| compound | symmetry | case | method | remark | result |
|---|---|---|---|---|---|
| corundum (aluminium oxide) | - | Cr incorporated on the Al sublattice (Cr_Al), neutral, 3 unpaired electrons, 1e20 defects/cm³, 300 K, relaxation-time approximation | PBEsol (partly with r2SCAN force constants) + T-matrix and Boltzmann transport | the same calculation in r2SCAN missed its lab check; leaves out scattering by the defect's spin or reorientation | phonon frequency (below which 50% of the heat is carried) 4.6 THz; phonon mean free path (below which 50% of the heat is carried) 49 nm |
| α-beryllia | - | In incorporated on the Be sublattice (In_Be), charge -1, no free-carrier scattering, 1e20 defects/cm³, 300 K, relaxation-time approximation | PBEsol (partly with r2SCAN force constants) + T-matrix and Boltzmann transport | the same calculation in r2SCAN missed its lab check on dopants that give free carriers; the defect's scattering is probably a little low; from a small supercell, whose images affect the defect strongly | phonon frequency (below which 50% of the heat is carried) 9.2 THz; phonon mean free path (below which 50% of the heat is carried) 29 nm |
| zinc-blende aluminum antimonide | - | Be incorporated on the Al sublattice (Be_Al), charge -1, no free-carrier scattering, 1e20 defects/cm³, 300 K, relaxation-time approximation | PBEsol (partly with r2SCAN force constants) + T-matrix and Boltzmann transport | the same calculation in r2SCAN missed its lab check on dopants that give free carriers; the defect's scattering is probably a little low | phonon frequency (below which 50% of the heat is carried) 1.2 THz; phonon mean free path (below which 50% of the heat is carried) 570 nm |
| monoclinic hafnium dioxide | - | Y incorporated on the Hf sublattice (Y_Hf), charge -1, no free-carrier scattering, 1e20 defects/cm³, 300 K, relaxation-time approximation | PBEsol (partly with r2SCAN force constants) + T-matrix and Boltzmann transport | the same calculation in r2SCAN missed its lab check on dopants that give free carriers; the defect's scattering is probably a little low; the host's anharmonic force constants fit less well than usual | phonon frequency (below which 50% of the heat is carried) 2.2 THz; phonon mean free path (below which 50% of the heat is carried) 43 nm |
| rutile stannic oxide | - | P incorporated on the Sn sublattice (P_Sn), charge +1, no free-carrier scattering, 1e20 defects/cm³, 300 K, relaxation-time approximation | r2SCAN + T-matrix and Boltzmann transport | this method missed its lab check on dopants that give free carriers; the defect's scattering is probably a little low | phonon frequency (below which 50% of the heat is carried) 2.6 THz; phonon mean free path (below which 50% of the heat is carried) 93 nm |
| diamond-cubic Ge | Fd-3m | 300 K, relaxation-time approximation | PBEsol (partly with r2SCAN force constants) + Boltzmann transport (3- and 4-phonon and isotope scattering) | the host's gap nearly or wholly closes in this functional | phonon frequency (below which 10% of the heat is carried) 0.51 THz; phonon frequency (below which 50% of the heat is carried) 1.4 THz; phonon frequency (below which 90% of the heat is carried) 3.6 THz |
| beta-gallia | C2/m | vacancy on the O sublattice, threefold (two octahedral Ga neighbors) O site, neutral, 1e20 defects/cm³, 300 K, relaxation-time approximation | HSE06 (partly with r2SCAN force constants) + T-matrix and Boltzmann transport | the same calculation in r2SCAN missed its lab check; a lower structure may have been missed; this charge state may not be the stable one | phonon frequency (below which 50% of the heat is carried) 2.3 THz; phonon mean free path (below which 50% of the heat is carried) 54 nm |
| zinc-blende GaSb | F-43m | C on Sb's site, charge -1, no free-carrier scattering, 1e20 defects/cm³, 300 K, relaxation-time approximation | r2SCAN + T-matrix and Boltzmann transport | this method missed its lab check on dopants that give free carriers; the defect's scattering is probably a little low | phonon frequency (below which 50% of the heat is carried) 1.0 THz; phonon mean free path (below which 50% of the heat is carried) 540 nm |
| B3 aluminium phosphide | - | Ge incorporated on the P sublattice (Ge_P), charge -1, no free-carrier scattering, 1e20 defects/cm³, 300 K, relaxation-time approximation | HSE06 (partly with r2SCAN force constants) + T-matrix and Boltzmann transport | the same calculation in r2SCAN missed its lab check on dopants that give free carriers; the defect's scattering is probably a little low | phonon frequency (below which 50% of the heat is carried) 2.4 THz; phonon mean free path (below which 50% of the heat is carried) 150 nm |
| rock-salt magnesia | - | P incorporated on the Mg sublattice (P_Mg), charge +3, no free-carrier scattering, 1e20 defects/cm³, 300 K, relaxation-time approximation | r2SCAN + T-matrix and Boltzmann transport | this method missed its lab check on dopants that give free carriers; the defect's scattering is probably a little low | phonon frequency (below which 50% of the heat is carried) 5.5 THz; phonon mean free path (below which 50% of the heat is carried) 38 nm |
| zinc-blende indium(III) phosphide | - | vanadium incorporated on the In sublattice, neutral, 2 unpaired electrons, 1e20 defects/cm³, 300 K, relaxation-time approximation | r2SCAN + T-matrix and Boltzmann transport | this method missed its lab check; leaves out scattering by the defect's spin or reorientation | phonon frequency (below which 50% of the heat is carried) 1.3 THz; phonon mean free path (below which 50% of the heat is carried) 550 nm |
| 3C-SiC | F-43m | La on C's site, charge +3, La relaxed off the site, no free-carrier scattering, 1e20 defects/cm³, 300 K, relaxation-time approximation | r2SCAN + T-matrix and Boltzmann transport | this method missed its lab check on dopants that give free carriers; the defect's scattering is probably a little low; may not be converged in the phonon mesh | phonon frequency (below which 50% of the heat is carried) 1.9 THz; phonon mean free path (below which 50% of the heat is carried) 1800 nm |
| bixbyite indium sesquioxide | - | Si incorporated on the In sublattice (Si_In), S6-symmetric In site, charge +1, no free-carrier scattering, 1e20 defects/cm³, 300 K, relaxation-time approximation | PBEsol (partly with r2SCAN force constants) + T-matrix and Boltzmann transport | the same calculation in r2SCAN missed its lab check on dopants that give free carriers; the defect's scattering is probably a little low | phonon frequency (below which 50% of the heat is carried) 1.4 THz; phonon mean free path (below which 50% of the heat is carried) 130 nm |
| indium gallium zinc oxide (ZnInGaO4) | R3m | Si incorporated on the In sublattice (Si_In), ordered model, charge +1, no free-carrier scattering, 1e20 defects/cm³, 300 K, relaxation-time approximation | r2SCAN + T-matrix and Boltzmann transport | this method missed its lab check on dopants that give free carriers; the defect's scattering is probably a little low; the real, disordered material conducts heat much less well | phonon frequency (below which 50% of the heat is carried) 1.6 THz; phonon mean free path (below which 50% of the heat is carried) 220 nm |
| rutile GeO2 | P42/mnm | Cl on O's site, charge +1, no free-carrier scattering, 1e20 defects/cm³, 300 K, relaxation-time approximation | HSE06 (partly with r2SCAN force constants) + T-matrix and Boltzmann transport | the same calculation in r2SCAN missed its lab check on dopants that give free carriers; the defect's scattering is probably a little low; rough, as an atom is too loosely held to be harmonic | phonon frequency (below which 50% of the heat is carried) 4.1 THz; phonon mean free path (below which 50% of the heat is carried) 56 nm |
| zinc-blende BP | F-43m | Ge on P's site, charge -1, no free-carrier scattering, 1e20 defects/cm³, 300 K, relaxation-time approximation | HSE06 (partly with r2SCAN force constants) + T-matrix and Boltzmann transport | the same calculation in r2SCAN missed its lab check on dopants that give free carriers | phonon frequency (below which 50% of the heat is carried) 3.4 THz; phonon mean free path (below which 50% of the heat is carried) 730 nm |
| wurtzite AlN | P63mc | Ta on Al's site, charge +2, no free-carrier scattering, 1e20 defects/cm³, 300 K, relaxation-time approximation | HSE06 (partly with r2SCAN force constants) + T-matrix and Boltzmann transport | the same calculation in r2SCAN missed its lab check on dopants that give free carriers; the defect's scattering is probably a little low | phonon frequency (below which 50% of the heat is carried) 6.7 THz; phonon mean free path (below which 50% of the heat is carried) 42 nm |
| cubic diamond (carbon) | - | Te substitutional (Te_C), charge +2, no free-carrier scattering, 1e20 defects/cm³, 300 K, relaxation-time approximation | PBEsol (partly with r2SCAN force constants) + T-matrix and Boltzmann transport | the same calculation in r2SCAN missed its lab check on dopants that give free carriers; from a small supercell, whose images affect the defect strongly | phonon frequency (below which 50% of the heat is carried) 13 THz; phonon mean free path (below which 50% of the heat is carried) 110 nm |
| diamond cubic silicon | - | O substitutional (O_Si), charge -1, 1 unpaired electron, O relaxed off the site, like an interstitial beside a vacancy, no free-carrier scattering, 1e20 defects/cm³, 300 K, relaxation-time approximation | HSE06 (partly with r2SCAN force constants) + T-matrix and Boltzmann transport | the same calculation in r2SCAN missed its lab check on dopants that give free carriers; leaves out scattering by the defect's spin or reorientation; from a small supercell, whose images affect the defect strongly | phonon frequency (below which 50% of the heat is carried) 1.2 THz; phonon mean free path (below which 50% of the heat is carried) 2300 nm |
| wurtzite gallium(III) nitride | - | Cd incorporated on the Ga sublattice (Cd_Ga), charge -1, no free-carrier scattering, 1e20 defects/cm³, 300 K, relaxation-time approximation | PBEsol (partly with r2SCAN force constants) + T-matrix and Boltzmann transport | the same calculation in r2SCAN missed its lab check on dopants that give free carriers; the defect's scattering is probably a little low | phonon frequency (below which 50% of the heat is carried) 2.0 THz; phonon mean free path (below which 50% of the heat is carried) 680 nm |
| wurtzite indium(III) nitride | - | O incorporated on the N sublattice (O_N), charge +1, no free-carrier scattering, 1e20 defects/cm³, 300 K, relaxation-time approximation | PBEsol (partly with r2SCAN force constants) + T-matrix and Boltzmann transport | the same calculation in r2SCAN missed its lab check on dopants that give free carriers; the defect's scattering is probably a little low; the host's gap nearly or wholly closes in this functional | phonon frequency (below which 50% of the heat is carried) 2.2 THz; phonon mean free path (below which 50% of the heat is carried) 240 nm |
| BN | F-43m | interstitial H, charge -1, no free-carrier scattering, 1e20 defects/cm³, 300 K, relaxation-time approximation | r2SCAN + T-matrix and Boltzmann transport | this method missed its lab check on dopants that give free carriers; the defect's scattering is probably a little low | phonon frequency (below which 50% of the heat is carried) 6.4 THz; phonon mean free path (below which 50% of the heat is carried) 500 nm |
| B3 aluminum arsenide | - | Be incorporated on the Al sublattice (Be_Al), charge -1, no free-carrier scattering, 1e20 defects/cm³, 300 K, relaxation-time approximation | PBEsol (partly with r2SCAN force constants) + T-matrix and Boltzmann transport | the same calculation in r2SCAN missed its lab check on dopants that give free carriers; the defect's scattering is probably a little low | phonon frequency (below which 50% of the heat is carried) 1.8 THz; phonon mean free path (below which 50% of the heat is carried) 380 nm |
| zinc-blende gallium(III) arsenide | - | Sn incorporated on the As sublattice (Sn_As), charge -1, no free-carrier scattering, 1e20 defects/cm³, 300 K, relaxation-time approximation | HSE06 (partly with r2SCAN force constants) + T-matrix and Boltzmann transport | the same calculation in r2SCAN missed its lab check on dopants that give free carriers; the defect's scattering is probably a little low | phonon frequency (below which 50% of the heat is carried) 1.6 THz; phonon mean free path (below which 50% of the heat is carried) 230 nm |